Calculated properties

Pd4TiMg (space group Cmmm)
functional: r2SCAN+SOC
mean atomic volume: 15.3 Å³/atom

Sc5P4S (space group I4/mmm), at 9 GPa
functional: HSE06 hybrid DFT
mean atomic volume: 17.1 Å³/atom

In2Ge5 (space group R-3m)
functional: DFT (PBEsol)
mean atomic volume: 20.9 Å³/atom

Mo5Nb (space group P-3m1)
functional: r2SCAN meta-GGA
mean atomic volume: 16.0 Å³/atom

Mn2GeI6 (space group C2/m)
functional: r2SCAN+rVV10
mean atomic volume: 34.3 Å³/atom

Ta3Co7NiAl (space group P3m1)
functional: r2SCAN meta-GGA
mean atomic volume: 12.6 Å³/atom

InTi2N (space group R3m), -4.5% biaxial strain in the (11-20) plane
functional: DFT (PBEsol)
mean atomic volume: 13.3 Å³/atom

In2Al4PSb5 (space group P3m1)
functional: BEEF-vdW
mean atomic volume: 30.9 Å³/atom

FeBa4 (space group Pm-3m)
functional: HISS
mean atomic volume: 56.5 Å³/atom

Cu6NAsBi2 (space group Fm-3m)
functional: MACE-MPA-0 (machine-learned potential)
mean atomic volume: 16.7 Å³/atom

La3Pt3InGaSn (space group Pm), -3% biaxial strain in the (100) plane
functional: DFT (PBEsol)
mean atomic volume: 21.8 Å³/atom

Ni6CrW (space group Pmm2)
functional: DFT (PBEsol)
mean atomic volume: 11.0 Å³/atom